Cl-doped amorphous In-Ga-O (one Cl_O, In:Ga = 1:5), at an O site originally bonded to Ga at 1.85 Å, Ga at 1.86 Å, In at 2.18 Å, Fermi level at the conduction band minimum, against ½Cl2 and ½O2; DFT-r2SCAN (remark: a learned potential made the glass; not checked against measurements; one site in one model); formation energy in charge state +1: 2.02 eV